Ni(Co) in TaRhCo4 (space group F-43m) (sublattice concentration 1/16) was studied in PBEsol+DMFT, where its largest lasting moment of a d shell in the paramagnet equals 0.617 μB and its largest instantaneous moment of a d shell equals 1.556 μB.
A15 V3Pd (space group Pm-3n) was studied in PBEsol+DMFT, where its largest lasting moment of a d shell in the paramagnet equals 0.406 μB and its largest instantaneous moment of a d shell equals 1.967 μB.
Within PBEsol+DMFT, VRh2Ga (space group I4/mmm) is found to have a largest lasting moment of a d shell in the paramagnet of 0.582 μB, a largest instantaneous moment of a d shell of 1.874 μB and a mass enhancement of the quasiparticles of 1.428.
Within PBEsol+DMFT, MoCoNi2 (space group Cmcm) is found to have a largest lasting moment of a d shell in the paramagnet of 0.170 μB, a largest instantaneous moment of a d shell of 1.780 μB and a mass enhancement of the quasiparticles of 1.368.
Within PBEsol+DMFT, O substituting for N (next to 1 C) in MnC4N6 (space group P42/mnm) (1 in 24) (remark: not the ground state) is found to have a largest lasting moment of a d shell in the paramagnet of 4.801 μB and a largest instantaneous moment of a d shell of 4.822 μB.
VMoS2Te2 (space group Cm) was studied in PBEsol+DMFT, where its largest lasting moment of a d shell in the paramagnet equals 0.675 μB, its largest instantaneous moment of a d shell equals 1.934 μB and its mass enhancement of the quasiparticles equals 1.631.
Within PBEsol+DMFT, La2Ru2Cd (space group Immm) is found to have a largest lasting moment of a d shell in the paramagnet of 0.182 μB, a largest instantaneous moment of a d shell of 1.520 μB and a mass enhancement of the quasiparticles of 1.196.
SrVP2O8 (space group C2/m) was studied in PBEsol+DMFT, where its largest lasting moment of a d shell in the paramagnet equals 1.001 μB and its largest instantaneous moment of a d shell equals 1.525 μB.
A thin film exposing the (100) face of ZrMnPt2 (thickness: approx. 8 Å) was studied in PBEsol+DMFT, where its largest lasting moment of a d shell in the paramagnet equals 3.818 μB and its largest instantaneous moment of a d shell equals 3.912 μB.
Within PBEsol+DMFT, a neutral Ni vacancy (next to 8 Ni and 2 P) in HfNi11P (space group C2/m) (26-atom cell) is found to have a largest lasting moment of a d shell in the paramagnet of 0.212 μB and a largest instantaneous moment of a d shell of 1.031 μB.
Within PBEsol+DMFT, ZrMnZnCu3 (space group R3m) is found to have a largest lasting moment of a d shell in the paramagnet of 3.358 μB and a largest instantaneous moment of a d shell of 3.521 μB.
Within PBEsol+DMFT, NbMnRuAl (space group F-43m) is found to have a largest lasting moment of a d shell in the paramagnet of 1.079 μB, a largest instantaneous moment of a d shell of 2.160 μB and a mass enhancement of the quasiparticles of 1.808.
Neutral H(i) in VCuAl (space group I4mm) (27-atom simulation cell) was studied in PBEsol+DMFT, where its largest lasting moment of a d shell in the paramagnet equals 0.361 μB and its largest instantaneous moment of a d shell equals 1.941 μB.
Ta2VMn3 (space group P63/mmc) was studied in PBEsol+DMFT, where its largest lasting moment of a d shell in the paramagnet equals 0.797 μB, its largest instantaneous moment of a d shell equals 2.183 μB and its mass enhancement of the quasiparticles equals 1.667.
Ti5O2 (space group C2/c) was studied in PBEsol+DMFT, where its largest lasting moment of a d shell in the paramagnet equals 0.124 μB, its largest instantaneous moment of a d shell equals 1.622 μB and its mass enhancement of the quasiparticles equals 1.235.
The (110) surface of Mg2NiAg (space group P4/mmm) (6.5 Å film) was studied in PBEsol+DMFT, where its largest lasting moment of a d shell in the paramagnet equals 0.062 μB, its largest instantaneous moment of a d shell equals 0.870 μB and its mass enhancement of the quasiparticles equals 1.113.
Within PBEsol+DMFT, MoFe2Co2 (space group P-1) is found to have a largest lasting moment of a d shell in the paramagnet of 1.922 μB and a largest instantaneous moment of a d shell of 2.410 μB.
Within PBEsol+DMFT, Mn2ZnAl (space group P4/mmm) is found to have a largest lasting moment of a d shell in the paramagnet of 2.868 μB and a largest instantaneous moment of a d shell of 3.174 μB.
A (111) film of Hf2Co6B (about 9 Å thick (on the ordered crystal's own axes), with Fe for the outermost Co) was studied in PBEsol+DMFT, where its largest lasting moment of a d shell in the paramagnet equals 1.506 μB, its largest instantaneous moment of a d shell equals 2.175 μB and its mass enhancement of the quasiparticles equals 2.626.
Within PBEsol+DMFT, a (010)-oriented surface of ScRhGe (space group Pnma) (film thickness 6.2 Å) is found to have a largest lasting moment of a d shell in the paramagnet of 0.048 μB and a largest instantaneous moment of a d shell of 1.180 μB.
W2V2S7Se (space group P1) was studied in PBEsol+DMFT, where its largest lasting moment of a d shell in the paramagnet equals 0.545 μB and its largest instantaneous moment of a d shell equals 1.835 μB.
Within PBEsol+DMFT, Hf2MoPb (space group P4/mmm) is found to have a largest lasting moment of a d shell in the paramagnet of 0.030 μB, a largest instantaneous moment of a d shell of 1.658 μB and a mass enhancement of the quasiparticles of 1.024.
τ-manganese aluminum (space group P4/mmm) was studied in PBEsol+DMFT, where its largest lasting moment of a d shell in the paramagnet equals 2.482 μB and its largest instantaneous moment of a d shell equals 2.904 μB.
Within PBEsol+DMFT, Mn2Co4PbSb (space group P4/mmm) is found to have a largest lasting moment of a d shell in the paramagnet of 3.645 μB and a largest instantaneous moment of a d shell of 3.773 μB.